DFT results

When CdIn5Al6N12 (Amm2) (close dopant pair) is calculated with DFT-HSE06, the calculated largest E_g near the Fermi energy is 1.473 eV.
We ran DFT (LDA) on Sb substituting for Pb (next to 6 Te) in Pb2SnSTe2 (P3m1) (1 in 8) and found that its calculated largest E_g near the Fermi energy is 0.404 eV and its calculated energy gap between occupied and unoccupied states is 0.000 eV.
We ran DFT-HSE06 on Hf substituting for Ga in Ga2S2Te (I41md) (1 in 16) and found that its calculated largest E_g near the Fermi energy is 1.959 eV, its calculated energy gap between occupied and unoccupied states is 0.698 eV, its total magnetization of the cell is 1 μB and its maximum spin magnetic moment on a single atom is 0.408 μB.
We ran DFT-HSE06 on Pb7SnSe8 (P-1) and found that its calculated largest E_g near the Fermi energy is 0.639 eV and its calculated energy gap between occupied and unoccupied states is 0.639 eV.
When a neutral oxygen interstitial defect in MgCdSTe (P3m1) (36-atom supercell) is calculated with DFT-HSE06, the calculated largest E_g near the Fermi energy is 1.608 eV and the calculated energy gap between occupied and unoccupied states is 1.608 eV.
We ran DFT-HSE06 on an antimony dopant on an arsenic site (site 3 of 4) in In2Ga2Al3As7 (Cm) (1 in every 14 substituted) and found that its calculated largest E_g near the Fermi energy is 1.258 eV and its calculated energy gap between occupied and unoccupied states is 1.258 eV.
We ran DFT-HSE06 on a neutral fluorine self-interstitial in artroeite (H2PbAlO2F3) (36-atom supercell) and found that its calculated largest E_g near the Fermi energy is 4.574 eV, its calculated energy gap between occupied and unoccupied states is 1.268 eV, its total magnetization of the cell is 1 μB and its maximum spin magnetic moment on a single atom is 0.211 μB.
When Ga6Se5S (P3m1) is calculated with PBEsol+D3, the calculated largest E_g near the Fermi energy is 0.924 eV and the calculated energy gap between occupied and unoccupied states is 0.924 eV.
We ran HSE06+D3(BJ) on a tin dopant on an indium site (site 1 of 4) in In4Te2SeS (R3m) (1 in every 16 substituted) and found that its calculated largest E_g near the Fermi energy is 0.484 eV and its calculated energy gap between occupied and unoccupied states is 0.000 eV.
When a neutral missing lead atom (site 3 of 4) in Pb4Cd3SnSe8 (Pm) (32-atom supercell) is calculated with DFT-HSE06, the calculated largest E_g near the Fermi energy is 0.651 eV and the calculated energy gap between occupied and unoccupied states is 0.000 eV.
We ran r2SCAN+D3(BJ)-ATM on a neutral oxygen self-interstitial in Ti3GeO8 (P2) (24-atom supercell) and found that its calculated largest E_g near the Fermi energy is 2.661 eV and its calculated energy gap between occupied and unoccupied states is 2.661 eV.
When a neutral Zn vacancy in BeZnS2 (Pna21) (32-atom cell) is calculated with TASK (remark: doubtful: the moment doesn't fit the electron count, so bands are partly filled on this k-mesh), the calculated largest E_g near the Fermi energy is 4.722 eV and the calculated energy gap between occupied and unoccupied states is 0.000 eV.